Calculated properties

LAK on r2SCAN geometries gives an H atom (neighbours Ga at 1.67 Å (which has 3 O), Ga at 1.79 Å (3 O); nearest O at 2.68 and 2.70 Å) at an O vacancy holding one H (charge 0; as H on metal; the missing O was bonded to 2 Ga and 1 Zn; nearest metals Ga at 1.9 Å, Ga at 2.0 Å, Zn at 3.4 Å, Ga at 3.7 Å and Ga at 3.7 Å) in amorphous Ga-Zn oxide (Ga:Zn = 1:1) (remark: not checked against measurements; a learned potential made the glass; this form is never the stable one in HSE06) an isotropic part of the ¹H hyperfine tensor of 5.2 MHz, a ¹H hyperfine interaction along the principal axis of weakest coupling of 3.9 MHz, an intermediate-magnitude principal value of the ¹H hyperfine tensor of 4.0 MHz and a largest-magnitude principal value of the ¹H hyperfine tensor of 7.7 MHz. HSE06 on r2SCAN geometries gives an H atom (nearest O at 0.973 and 2.36 Å; its O has Ga at 2.07 Å (which has 5 O), Zn at 2.15 Å (4 O), In at 2.32 Å (5 O)) at interstitial H (charge 0; as a hydroxyl; nearest metals Ga at 2.4 Å, Zn at 2.6 Å, In at 2.7 Å, Ga at 3.2 Å and Zn at 3.2 Å) in low-density amorphous InGaZnO₄ (4.75 g/cm³) (remark: not checked against measurements; a learned potential made the glass; it may ionize in a larger cell) an isotropic part of the ¹H hyperfine tensor of 0.0 MHz, a ¹H hyperfine interaction along the principal axis of weakest coupling of -1.0 MHz, an intermediate-magnitude principal value of the ¹H hyperfine tensor of -1.3 MHz and a largest-magnitude principal value of the ¹H hyperfine tensor of 2.5 MHz. DFT-r2SCAN gives an H atom (neighbours Zn at 1.68 Å (which has 3 O), Zn at 1.70 Å (3 O); nearest O at 2.69 and 2.73 Å) at an O vacancy holding one H (charge 0; as H on metal; the missing O was bonded to 1 In, 1 Ga and 2 Zn; nearest metals Zn at 1.8 Å, Ga at 1.9 Å, Zn at 2.1 Å, In at 2.6 Å and Zn at 3.3 Å) in amorphous In-Ga-Zn oxide (In:Ga:Zn = 4:2:3) (remark: not checked against measurements; a learned potential made the glass; it may ionize in a larger cell; this form is never the stable one in HSE06) an isotropic part of the ¹H hyperfine tensor of 100 MHz, a ¹H hyperfine interaction along the principal axis of weakest coupling of 98.0 MHz, an intermediate-magnitude principal value of the ¹H hyperfine tensor of 99.0 MHz and a largest-magnitude principal value of the ¹H hyperfine tensor of 104 MHz.